With HSE06 hybrid DFT, we obtain for NH<sub>4</sub>ClO<sub>3</sub> (No. 160) a calculated energy gap of 7.0 eV.
Calculations on GeSeS (No. 9) with HSE06 hybrid DFT yield a calculated energy gap of 3.1 eV.